- an O vacancy with added H near the interface of amorphous SiO2 on amorphous InGaZnO4 (model 2), 2.3 Å into the amorphous InGaZnO4 from interface 1: r²SCAN (remark: one site in one model; shallow levels aren't counted; the passivant doesn't stay bonded at the defect; a nearby site is lower; a lower state of another sort isn't counted; includes a wider rearrangement of the stack) most stable charge state over the full EF range of the a-InGaZnO4 bandgap 3 e
- W_Ga + F near the interface of amorphous Al2O3 on amorphous InGaZnO4, a-InGaZnO4 side of interface 1, d = 0.5 Å: r²SCAN (remark: one site in one model; shallow levels aren't counted; includes a wider rearrangement of the stack) most stable charge state over the full EF range of the a-InGaZnO4 bandgap 2 e